* MgSiSe3, freestanding sheet: PBE mean nearest-neighbour distance 2.541 Å, thickness excluding van der Waals radii 6.457 Å, a-axis lattice constant 3.641 Å, d_avg (Se site to first-shell neighbours) 2.660 Å
* WTeCrO9 [P3m1]: PBE (remark: doubtful) mean nearest-neighbour distance 1.840 Å
* PdNb2Te6, sheet, +1.5% biaxial strain in its plane: r2SCAN mean nearest-neighbour distance 2.730 Å, thickness excluding van der Waals radii 4.177 Å, minimum first-shell distance around Nb 2.830 Å, d_max from Nb to its first coordination shell 2.971 Å
* CoNi2Cu2 [R3m], (0001)-plane biaxial strain: -1.5%, cell clamped out of plane: PBEsol mean nearest-neighbour distance 2.421 Å, minimum first-shell distance around Cu 2.430 Å, d_max from Cu to its first coordination shell 2.504 Å
* VMoCl6 [P-31m], cell parameters taken from VMoBr6: rVV10 mean nearest-neighbour distance 2.436 Å, avg. NN distance at the Cl site (2 neighbors) 2.447 Å
* TiTaN2 [P4/mmm], (001)-plane biaxial strain: +3%, cell clamped out of plane: PBEsol mean nearest-neighbour distance 2.144 Å, minimum first-shell distance around Ta 2.144 Å, d_max from Ta to its first coordination shell 2.219 Å
* HfNiGe [F-43m], (001)-plane biaxial strain: +2%, cell clamped out of plane: PBEsol mean nearest-neighbour distance 2.538 Å, minimum first-shell distance around Hf 2.538 Å, d_max from Hf to its first coordination shell 2.538 Å
* AgCuCoSn [Pmm2], +4.5% shear strain between [010] and [100]: PBEsol mean nearest-neighbour distance 2.618 Å, minimum first-shell distance around Ag 2.722 Å, d_max from Ag to its first coordination shell 2.963 Å